DFT results

Compound, Symmetry, System, Method, Result
hexagonal Ga2S3, P61, "S on Ga's site, site 6a at 0.02 0.36 0.66", r2SCAN with HSE06 band edges, (+1/0) thermodynamic transition level above the valence band edge 0.87 eV; (+1/0) thermodynamic transition level below the conduction band edge 2.06 eV; (0/−1) thermodynamic transition level above the valence band edge 1.03 eV; (0/−1) thermodynamic transition level below the conduction band edge 1.89 eV; (−1/−2) thermodynamic transition level above the valence band edge 1.99 eV; (−1/−2) thermodynamic transition level below the conduction band edge 0.94 eV
C0.969Si0.031, #227, randomly mixed alloy, r2SCAN, average C–C nearest-neighbor distance 1.56 Å; mean nearest-neighbour C–Si distance 1.74 Å
CaGe2O5, P-1, "(010) surface, ending in O over CaGeO, from the bulk band edges", HSE06, electron affinity (EA) 3.22 eV
Cd(HF)(AsF6)2, #14, "H vacancy, in the growth that favours it most", r2SCAN with HSE06 band edges, formation energy for E_F in the middle of the band gap 1.52 eV